First-principles data

The (100) surface of IrO2 (space group P42/mnm) (4.5 Å film) was studied in optB86b-vdW, where its density of states within about 0.2 eV of the Fermi level equals 0.924 states/eV per atom.

The (10-10) facet of LaPd2Zn (space group No. 194) (7.6 Å film) was studied in r2SCAN, where its density of states within about 0.2 eV of the Fermi level equals 0.525 states/eV per atom.

Within LDA, HfTi3 (space group P4/mmm) is found to have a density of states within about 0.2 eV of the Fermi level of 1.808 states/eV per atom.

Within PBEsol, RuVO4 (space group No. 65) is found to have a density of states within about 0.2 eV of the Fermi level of 0.574 states/eV per atom.

The (10-11) facet of In (indium metal) (space group No. 166) (5.8 Å film) was studied in RPBE (remark: doubtful), where its density of states within about 0.2 eV of the Fermi level equals 0.664 states/eV per atom.

Within RPBE, Zr2Ta3 (space group No. 166) is found to have a density of states within about 0.2 eV of the Fermi level of 1.629 states/eV per atom.

A thin film exposing the (10-11) face of LaGa2 (about 9 Å thick) was studied in PBE, where its density of states within about 0.2 eV of the Fermi level equals 0.682 states/eV per atom.

A sheet of 2H-TaS2 (space group P63/mmc) (3 layers) was studied in LDA, where its density of states within about 0.2 eV of the Fermi level equals 0.745 states/eV per atom.